formula  symmetry  system  theory  remark  result
orthorhombic Cu2GeSe3  Imm2  Co incorporated on the Cu sublattice (Co_Cu), with 25% cobalt  PBEsol  -  DOS within ~0.4 eV of EF 0.368 states/eV per atom; degree of spin polarisation around EF -34.26 %; total magnetic moment per cell 1.857 μB; highest spin moment of any atom 1.495 μB
monoclinic Ba3Sr3Ir3Al2Ga  Cm  -  optB86b-vdW  -  DOS within ~0.4 eV of EF 0.837 states/eV per atom
perovskite LiNiH3  -  neutral missing Ni atom (v_Ni), 40-atom supercell  PBEsol  -  DOS within ~0.4 eV of EF 0.133 states/eV per atom
Sc3Cu2Zn  P4/mmm  Pd substituting for Cu, 12.5% Pd  PBEsol  -  DOS within ~0.4 eV of EF 0.819 states/eV per atom
ZnAl  P4/mmm  Cu substituting for Zn, 1 in 16  HISS  -  DOS within ~0.4 eV of EF 0.254 states/eV per atom
monoclinic Ta2W3S5Se5  Cm  neutral missing S atom (v_S) (site 2 of 5), 30-atom supercell  r2SCAN+D3(BJ)  -  DOS within ~0.4 eV of EF 0.289 states/eV per atom
monoclinic La8Sb2Se5S  Cm  dopants far apart  r2SCAN+SOC  -  DOS within ~0.4 eV of EF 0.565 states/eV per atom
CrB-type ScSi  -  Be incorporated on the Si sublattice (Be_Si), with 3.12% beryllium  PBEsol  -  DOS within ~0.4 eV of EF 0.540 states/eV per atom
cubic Ir7Pt  Fm-3m  neutral O interstitial (O_i), 32-atom supercell  HSEsol  -  DOS within ~0.4 eV of EF 0.791 states/eV per atom
tetragonal FeRh4AuGa2  P4/mmm  neutral missing Ga atom (v_Ga) (next to 4 Au and 8 Rh), 32-atom supercell  PBEsol  -  DOS within ~0.4 eV of EF 0.898 states/eV per atom; degree of spin polarisation around EF 6.38 %; highest spin moment of any atom 3.089 μB
trigonal Au7In6Sb2  P-3m1  -  BEEF-vdW  -  DOS within ~0.4 eV of EF 0.385 states/eV per atom
hexagonal SnTe2  P63mc  Al incorporated on the Sn sublattice (Al_Sn), substitution level 1/8  rVV10  -  DOS within ~0.4 eV of EF 0.655 states/eV per atom
cubic Sr4CaB3N6  Im-3m  P incorporated on the N sublattice (P_N), substitution level 1/12  AM05  -  DOS within ~0.4 eV of EF 0.298 states/eV per atom
In2Bi2Te5  P-3m1  Zn substituting for In, 1 in 8  r2SCAN+D3(BJ)  doubtful  DOS within ~0.4 eV of EF 0.318 states/eV per atom
monoclinic Y8CoIr3Pd2  Pm  -  vdW-DF-C09  -  DOS within ~0.4 eV of EF 0.567 states/eV per atom
CuInTe2  R3m  -  r²SCAN  -  DOS within ~0.4 eV of EF 0.123 states/eV per atom
hexagonal Cr3GaC2  P63/mmc  neutral antisite Ga on the Cr sublattice (Ga_Cr) (6-fold site), 48-atom supercell  r²SCAN  -  DOS within ~0.4 eV of EF 0.450 states/eV per atom; degree of spin polarisation around EF 48.57 %; total magnetic moment per cell 40.65 μB; highest spin moment of any atom 2.011 μB
cubic TiTaWAl  F-43m  Nb incorporated on the Ti sublattice (Nb_Ti), substitution level 1/8  r²SCAN  doubtful  DOS within ~0.4 eV of EF 0.709 states/eV per atom
orthorhombic YRhGa  Pnma  neutral missing Rh atom (v_Rh), 24-atom supercell  SG4  -  DOS within ~0.4 eV of EF 0.592 states/eV per atom
tetragonal Ti2MnPt2CuAl2  P-4m2  -  rev-vdW-DF2  -  DOS within ~0.4 eV of EF 0.520 states/eV per atom
hexagonal Ca5Ir3O12  P-62m  -  BLYP  doubtful: the average over energy may be far from the value at the Fermi level itself, and can even change the other way  DOS within ~0.4 eV of EF 0.540 states/eV per atom
tetragonal Y3Au2Ag  P4/mmm  neutral missing Y atom (v_Y) (14-fold site), 24-atom supercell  PBEsol  -  DOS within ~0.4 eV of EF 0.749 states/eV per atom
HfSnSe2Te2  P-3m1  neutral Sn-on-Se antisite, 24-atom cell  MS-B86bl  -  DOS within ~0.4 eV of EF 0.309 states/eV per atom
trigonal V5W4  P-3m1  Mo incorporated on the W sublattice (Mo_W) (next to 8 V), substitution level 1/16  r²SCAN  -  DOS within ~0.4 eV of EF 0.960 states/eV per atom